HSE06 + one-dimensional multiphonon theory gives the H–O complex (H_i–O_i) in monoclinic Ga1 In1 O4 Zn1 in P2/m (ordered cation arrangement, net magnetization 1 μB (q = 0), 0 μB (q = -1)) (remark: one charge is never the lowest (negative U); such values missed their lab check badly, and real capture can be far faster) a direct multiphonon-emission cross section for conduction-band electron capture at 300 K, q = 0 of 3.4e-15 cm², a direct multiphonon-emission cross section for conduction-band electron capture at 150 K, q = 0 of 5.9e-15 cm², a direct multiphonon-emission cross section for conduction-band electron capture at 450 K, q = 0 of 2.4e-15 cm², a Cn (300 K, direct multiphonon capture, defect charge q = 0 before capture) of 7.9e-08 cm³/s and an Eσ for electron capture near 300 K, initial charge state q = 0 of -0.02 eV. r2SCAN+rVV10 predicts that wurtzite AlN alloyed with Sc at 25% of the cation sites (film orientation (0001), -1% biaxial strain, single quasi-random Al36Sc12N48 supercell, mono-domain) (remark: not checked against measurements) has a d33,f (clamped film, out-of-plane) of 7.10 pm/V. HSE gives the Pt–H complex (Pt_Si–H_i) in diamond cubic Si in Fd-3m (charge 0, spin 1/2, about Cs symmetry, nucleus: Si with 4 Si at 2.36 to 2.38 Å, 3.89 Å from the atom with the most spin, mean of 2 alike) (remark: the isotropic part lacks core polarization) a ²⁹Si principal hyperfine coupling constant (smallest in magnitude) of -11.9 MHz, an intermediate-magnitude principal value of the ²⁹Si hyperfine tensor of -12.2 MHz and a ²⁹Si A-tensor eigenvalue of greatest magnitude of -20.7 MHz. r2SCAN+rVV10 gives the reaction Si-N + HF → Si-F + H-N of one molecule with one Si-N bond in H-containing amorphous SiOCN (11 at.% H, simulated as Si40O40N18C10H14) (at one 1.73 Å bond between the attacked Si (bonded to 2 O, 1 N, 1 C) and the leaving N (bonded to 3 Si, at 107° and 135° to the bond), selected for its low transition state) (remark: not checked against measurements; the glass is a bond-switching model) a reactant complex energy with respect to the isolated molecule and the empty glass of -0.64 eV. r²SCAN gives the polar o-phase of HfO2 (space group Pca2_1) doped with V at 12.5% of cation sites and charge-balanced by vacancies on 3.12% of cation sites (no applied stress, random alloy modelled by one Hf27V4O64 SQS, single-domain, axis convention: 1 the longest axis, 3 parallel to P on the fluorite-referenced branch) (remark: not checked against measurements) a C44 of 72 GPa, a C55 of 51 GPa and a C66 of 85 GPa. HSE gives a Ga vacancy near the interface of Al2O3 on GaN(0001) (interface 2: N-polar GaN(000-1) against Al2O3, site 4.2 Å into GaN with 4 N neighbours) (remark: one site in one model) a net spin moment, q = -1 of 2 μ_B, a d(N–N), shortest across the vacancy in the -1 charge state of 3.43 Å and a maximum Hirshfeld spin moment on a single atom (N), charge state -1 of 0.75 μ_B. transition-state theory on r2SCAN+rVV10 predicts that tricarbonyl(trimethylenemethane)ruthenium adsorbed on a full inhibitor layer of ethanethiol (bound by EtSH → C2H5S* + ½ H2; 5.0 per nm²), less one molecule per cell, on TiN(100) (clean surface) (1.78 nm² slab cell, gas phase at 10 Pa) (remark: not checked against measurements; with estimated vibrations) has a log10 of the fractional coverage of physisorbed or chemisorbed intact molecules in equilibrium with the gas at 250 °C, not counting reactions of -4.9. r2SCAN-D4/SMD//B3LYP-D4 gives the aqueous cleavage of the Si-O bond of SiF3-OSiH3 (a cluster model of SiO2) by water (helped by H3PO4) (3 further explicit waters, etchant at 1 mol/L, associative path) (remark: this method missed its lab check) an activation free energy at 25 °C (largest rise from the reactants or any earlier minimum) of 46.2 kJ mol⁻¹ and a log10 of the Eyring rate constant per bond (s⁻¹) at 25 °C and 1 M etchant of 4.7. B2GP-PLYP-D3(BJ)//ωB97X-D3(BJ) predicts that the gas-phase dissociative electron attachment e⁻ + SnCl3(OPh) → SnCl3 + OPh⁻ (remark: not checked against measurements) has a thermodynamic threshold (T = 0 K) of 0.16 eV. rev-vdW-DF2 predicts that the reaction cyclo[CH(O)CHCHCHCH]* → (Cp)* + O* on Ru(10-15) (remark: not checked against measurements) has an energy change of the surface reaction, each species adsorbed on its own of -1.47 eV. r2SCAN+rVV10 with PBEsol's Born charges and ε∞ gives a rutile (001) TiO2/SiO2 SL (7/1 cation-layer stacking, stress-free C2/m structure, ideal rutile axes, a ≤ b, monodomain, clamped-cell response at 0 K) (remark: this method missed its lab check; undoped rutile TiO2 comes out much too soft) a mean zero-frequency dielectric permittivity ε(0) of 113, a static dielectric constant along the stacking direction of 130, a static relative permittivity along the a axis of 104, a b-axis static k value of 104 and a static permittivity parallel to the c axis of 130. GGA-PBEsol gives polar o-HfO2 with 3.12% of the cations replaced by Sr and 1.56% of the O sites left vacant as compensation ((001) thin film under -2% epitaxial strain, equal biaxial, one Hf31SrO63 SQS supercell, single-domain, Cartesian 1 along the longest lattice vector of the polar cell, 3 along +P with fluorite as the zero of polarization) (remark: not checked against measurements) a d33,f (clamped film, out-of-plane) of -2.01 pm/V.